Calculated properties

Si0.5Ge0.5(100)-(2×1), with one H on each dimer atom, then modified (added HF: 2.4 per nm²), recoil ejection of SiF3 from the surface, kick along the outward normal to the group SiF3 as a whole, which has 1 Si-Ge bond to the surface and whose Si lies 1.01 Å below the highest atom, 1.22 nm² cell at 0 K, one trajectory after a recoil of 4.088 eV
functional: r2SCAN molecular dynamics
restoring force on SiF₃ at 17.8 fs: 1.75 eV/Å
restoring force on SiF₃ at 37.3 fs: 1.85 eV/Å
restoring force on SiF₃ at 59.8 fs: 1.69 eV/Å
restoring force on SiF₃ at 89.8 fs: 1.40 eV/Å
restoring force on SiF₃ at 131.8 fs: 0.58 eV/Å

(111)-oriented Si slab with one Si-H bond per top atom, to which 3.5 HF per nm² is then added, recoil ejection of SiF3 from the surface, kick along the outward normal to the group SiF3 as a whole, which has 1 Si-Si bond to the surface and whose Si lies 0.93 Å below the highest atom, 1.15 nm² cell at 0 K, one trajectory after a recoil of 4.498 eV
functional: r2SCAN molecular dynamics
restoring force on SiF₃ at 16.3 fs: 2.12 eV/Å
restoring force on SiF₃ at 35.8 fs: 2.23 eV/Å
restoring force on SiF₃ at 58.3 fs: 2.16 eV/Å
restoring force on SiF₃ at 91.3 fs: 1.62 eV/Å
restoring force on SiF₃ at 151.3 fs: 0.35 eV/Å